First-principles data

[TPSS] zinc-blende ZnS (space group F-43m) (remark: doubtful: it includes the strain energy of another functional's geometry): energy relative to the R3m (form 1) structure = -0.24 meV/atom